We ran rev-vdW-DF2 on r²SCAN+rVV10 geometries on the reaction Si-C + H2 → Si-H + H-C of one molecule with one Si-C bond in a-SiBCN (8 at.% H, Si<sub>28</sub>B<sub>24</sub>N<sub>54</sub>C<sub>8</sub>H<sub>10</sub> supercell) (at one 1.9 Å bond picked as typical, with the attacked Si bonded to 2 N and 2 C, and the leaving C to 2 B and 2 Si at angles of 95°, 115° and 130° to the bond) (remark: not checked against measurements; the glass is a bond-switching model; this glass's gap and easiest reactions may be those of defects) and found that its initial-state energy (molecule next to the bond) referenced to the free gas and the bare glass is 2.06 eV.
When the gas-phase dissociative ionization e⁻ + InCl2(NEtMe) → InCl2⁺ + NEtMe + 2 e⁻ is calculated with ωB97M-V//ωB97X-D3(BJ) (remark: not checked against measurements), the thermochemical threshold at 0 K is 10.47 eV.
When the gas-phase dissociative electron attachment e⁻ + HfCp2Br → HfCp2⁻ + Br is calculated with PBE0-D3(BJ)//ωB97X-D3(BJ) (remark: not checked against measurements), the thermochemical threshold at 0 K is 4.45 eV.
We ran DFT-r2SCAN on an O vacancy near the interface of HfO2/SiO2 on Si(001) (0.9 Å into the amorphous SiO2 from interface 4, the lower (001) face of Si against SiO2, at a site bonded to 2 Si) (remark: one site in one model; one charge is only metastable; not converged with the cell's size; the same calculation in HSE06 missed its lab check) and found that its E<sub>t</sub> − E<sub>v</sub> (+2/0), Si is -0.55 eV.
When the point defect V<sub>O</sub> in hafnon (HfO<sub>4</sub>Si) (net spin 0 μB at charge 0 and 1 μB at charge -1) is calculated with r²SCAN + one-dimensional multiphonon theory with HSE06 coupling (remark: one charge is never the lowest (negative U); the carrier changes its orbital on the way; from an extrapolated curve; near or past the s-wave limit, so it only shows fast capture; depends on where the coupling is taken; such values missed their lab check badly, and real capture can be far faster), the direct non-radiative multiphonon capture cross-section for electrons at 300 K, defect initially in charge state 0 is 4.3e-16 cm².
When the reaction ZrCl* + 3 F* → Zr vacancy + ZrF3Cl(g) at a top Zr atom (originally bonded to already come out onto the surface, 6.4 Å from its site, and has 6 F) on fluorinated monoclinic ZrO2(-111), with 18.0 F per nm² (in a rebuilt form of the surface, 1.33 nm² cell) is calculated with ωB97M-V//r²SCAN+rVV10 (remark: not checked against measurements; the surface has many rebuilt forms, and lower ones may exist; the surface is metastable, as it has a lower form), the desorption energy (E<sub>des</sub>) of the etch product is 2.52 eV.
We ran RPBE//rev-vdW-DF2 on N<sub>2</sub>H<sub>4</sub>(ads) → NH<sub>2</sub>NH(ads) + H(ads) on the Rh(111) surface and found that its forward barrier E<sub>a</sub>,fwd, referenced to the adsorbed reactant is 0.88 eV and its apparent activation barrier, referenced to the gas-phase reactant is 0.28 eV.
We ran DFT-r2SCAN on a freestanding 0.75 nm (001) film of SiTi (Pnma, orthorhombic) (12 atomic layers, both faces Si/Ti-terminated and cut 1.13 Å above the next Si/Ti layer, 300 K, current along [100]) (remark: not checked against measurements; very sensitive to the Fermi level) and found that its Sharvin conductance per width G<sub>Sh</sub>/W at a Fermi-level offset of -0.2 eV is 3.05 G₀/nm, its Sharvin conductance per width G<sub>Sh</sub>/W at a Fermi-level offset of -0.1 eV is 3.27 G₀/nm, its Sharvin conductance per width G<sub>Sh</sub>/W at a Fermi-level offset of +0.1 eV is 1.74 G₀/nm and its Sharvin conductance per width G<sub>Sh</sub>/W at a Fermi-level offset of +0.2 eV is 2.75 G₀/nm.
We ran HSE06 on r²SCAN geometries on an O atom (bonded to 2 Ga and 2 Zn; 2.69 Å from the defect) at interstitial H (charge +1; as a hydroxyl; nearest metals Zn at 2.2 Å, Zn at 2.4 Å, Zn at 2.4 Å, Ga at 2.6 Å and Zn at 2.8 Å) in amorphous InGaZnO_x (In/Ga/Zn molar ratio 1/3/6) (remark: such values missed their lab check; a learned potential made the glass; includes a lasting rearrangement of the glass) and found that its ¹⁷O C_Q is -2.96 MHz.
When the reaction Al(N(CH3)2)3I* → Al(N(CH3)2)2I* + N(CH3)2* on Al-terminated Al3Ti(110) is calculated with harmonic transition-state theory on optB88-vdW//rev-vdW-DF2 (remark: the same calculation in rev-vdW-DF2 missed its lab check on barriers), the log10 k<sub>fwd</sub> (s⁻¹) at 200 °C is 8.6, the log10 k<sub>fwd</sub> (s⁻¹) at 300 °C is 9.4, the log10 k<sub>fwd</sub> (s⁻¹) at 400 °C is 9.9 and the log10(k<sub>rev</sub>/s⁻¹) at 300 °C, per site at unit coverages is 0.3.
When an isolated pair of neutral Ca and Cr atoms (lowest electronic state found, relative to the separate atoms) is calculated with scalar-relativistic LDA (remark: not checked against measurements), the pair potential V(r) at r = 0.2 Å is 9134.4 eV, the pair potential V(r) at r = 0.25 Å is 5713.2 eV, the pair potential V(r) at r = 0.3 Å is 3726.0 eV, the pair potential V(r) at r = 0.35 Å is 2503.3 eV, the pair potential V(r) at r = 0.4 Å is 1737.9 eV and the pair potential V(r) at r = 0.45 Å is 1250.4 eV.
We ran transition-state theory on rev-vdW-DF2//r²SCAN+rVV10 on the ligand transfer F* + Hacac → acac* + HF, which hands acac to a top Zn atom (originally bonded to 4 F and 1 O) on fluorinated wurtzite ZnO(10-10) with 11.9 F/nm² (1.34 nm² cell) (remark: r2SCAN+rVV10 missed its lab check on barriers; a higher saddle may lie on the way; the products lie above the transition state; the surface is metastable, as it has a lower form) and found that its lg(k/s⁻¹) at 150 °C, reactant already adsorbed is 6.1, its lg(k/s⁻¹) at 250 °C, reactant already adsorbed is 7.3 and its lg(k/s⁻¹) at 350 °C, reactant already adsorbed is 8.1.
We ran HSE06-D3(BJ)//r²SCAN+rVV10 on the reaction O-H* + MoCl5 → O-MoCl4* + HCl at a full inhibitor layer of benzotriazole (bound by benzotriazole + OH* → C6H4N3* + H2O; 3.6 per nm²), less one molecule per cell, on amorphous Al<sub>2</sub>O<sub>3</sub> film surface with an areal OH density of 7.2/nm² (1.11 nm² cell) (remark: not checked against measurements; from a constrained structure, not a true saddle; one patch of a glass that a learned potential made; the slab has a lower form; the true top may be higher) and found that its apparent barrier (transition state vs. separated reactants) is -0.52 eV, its energy barrier with respect to the adsorbed state is 1.02 eV and its change in transition-state energy on inhibition, inhibited minus uninhibited, most favourable site on each surface is 0.93 eV.
When an O atom (bonded to 2 In and 1 Ga at 1.77 to 2.09 Å) in amorphous InGaZnO_x (In/Ga/Zn molar ratio 2/3/1) (defect-free, quenched sample 2) is calculated with LAK on r²SCAN geometries (remark: such values missed their lab check; a learned potential made the glass), the ¹⁷O C_Q is 3.83 MHz.
When SiH3(NiPr2) adsorbed on Ir(111), with a quarter layer of O in fcc hollows (2×2) (coverage 0.98 per nm², intact) is calculated with r²SCAN+rVV10 (remark: at best metastable, as a reacted form is lower in r2SCAN+rVV10), the Q<sub>Bader</sub>(adsorbate), net is 0.15 e and the change in work function on adsorption (ΔΦ) is -0.49 eV.
We ran r²SCAN+rVV10//rev-vdW-DF2 on CH<sub>3</sub>CCH/Co(0001) (remark: the same calculation in rev-vdW-DF2 missed its lab check on binding energies) and found that its Gibbs free energy change on adsorption (harmonic) at 200 °C and 10 Pa is -1.71 eV, its Gibbs free energy change on adsorption (harmonic) at 300 °C and 10 Pa is -1.45 eV and its Gibbs free energy change on adsorption (harmonic) at 400 °C and 10 Pa is -1.18 eV.
We ran DFT-r2SCAN on an O atom (bonded to 3 In at 2.08 to 2.30 Å) in amorphous In<sub>2</sub>O<sub>3</sub> (defect-free, quenched sample 3) (remark: such values missed their lab check; a learned potential made the glass; the sign means little, as η is near 1) and found that its ¹⁷O C_Q is 5.84 MHz and its η<sub>Q</sub> is 0.93.
We ran r²SCAN with semicore states on an O atom (bonded to 1 In, 1 Ga and 2 Zn at 1.90 to 2.29 Å) in amorphous InGaZnO4 of low density (4.75 g/cm³) (defect-free, quenched sample 8) (remark: such values missed their lab check; a learned potential made the glass) and found that its ¹⁷O C_Q is -2.38 MHz.
When a Si dangling bond (backed by two Si and one O) near the interface of Al2O3 on Si(001) (0.6 Å into the Si from interface 2, the lower (001) face of Si against Al2O3, total charge +1, reaction: Si-H + H on an anion → bare Si + H2) is calculated with HISS + transition-state theory with a kT/h prefactor (remark: one path at one site in one model; the same calculation in HSE06 missed its lab check), the log10 of the ZPE-corrected reverse rate constant in s⁻¹ at 125 °C is 8.7 and the log10 of the ZPE-corrected reverse rate constant in s⁻¹ at 400 °C is 10.6.
We ran r²SCAN with semicore states on an O atom (bonded to 2 In and 1 Ga at 1.99 to 2.32 Å) in amorphous In-Ga-Zn oxide (In:Ga:Zn = 3:1:2) (defect-free, quenched sample 2) (remark: such values missed their lab check; a learned potential made the glass) and found that its ¹⁷O C_Q is 4.48 MHz.
When SiHBr<sub>2</sub>* dissociation into SiHBr* and Br* on the Si-terminated C49-TiSi<sub>2</sub>(021) surface (a < c < b) is calculated with rev-vdW-DF2 (remark: not checked against measurements), the Δ<sub>r</sub>E for separately adsorbed species is -0.58 eV.
We ran HSE06+D3(BJ)//r²SCAN+rVV10 on bare GaN(10-10) (remark: a thin slab's edges, which may be those of its other face) and found that its valence band maximum relative to the vacuum level is -6.27 eV and its conduction band minimum relative to the vacuum level is -3.46 eV.
When interstitial H<sub>2</sub> in amorphous Ga-Zn-O (Ga:Zn = 5:1) (Fermi level at the conduction band minimum, against H2 gas) is calculated with HSE06 (relaxed in HSE06) (remark: a learned potential made the glass; not checked against measurements), the intact-H<sub>2</sub> formation energy standard deviation (over sites next to voids, defect charge 0) is 0.13 eV.
When surface-bound CH<sub>3</sub> on the (10-15) facet of ruthenium (1.35 nm² cell) is calculated with rev-vdW-DF2, the mean adsorption energy (per adsorbate, negative for favorable adsorption) at a surface density of 10.3 nm⁻² is -2.00 eV and the mean adsorption energy (per adsorbate, negative for favorable adsorption) at a surface density of 11.1 nm⁻² is -1.92 eV.